Simulation summary

At the RPBE//r²SCAN+rVV10 level, the reaction Y* + 3 F* + 2 CH4(g) → Y vacancy + YF(CH3)2(g) + 2 HF(g) at a top Y atom (originally bonded to 3 O and 3 F) on fluorinated bixbyite Y2O3(111), with 3.1 F per nm² (1.94 nm² cell) (remark: r2SCAN+rVV10 missed its lab check on which materials etch) shows an overall ΔE per removed atom of 11.43 eV.
At the B2GP-PLYP-D3(BJ)//ωB97X-D3(BJ) level, the gas-phase dissociative electron attachment e⁻ + AlMe3(SMe2) → AlMe3⁻ + Me2S (remark: not checked against measurements) shows an E_th (thermochemical, 0 K) of 0.86 eV.
At the harmonic transition-state theory on rev-vdW-DF2 level, the reaction WO2I* → WOI* + O* on Si-terminated tetragonal WSi2(112) (remark: this method missed its lab check on barriers; the surface itself rearranges; the saddle has no imaginary mode on a rigid slab) shows a log10 of the reverse reaction rate per site in s⁻¹ at unit coverages and 300 °C of 3.5.
At the ωB97M-V//ωB97X-D3(BJ) level, gaseous SnH2Cl2 (name: dichlorodihydridotin) (remark: not checked against measurements) shows an IE_v of 11.38 eV, an IP_ad of 10.67 eV, an adiabatic EA of 1.39 eV and a vertical detachment energy (VDE) of the anion of 3.11 eV.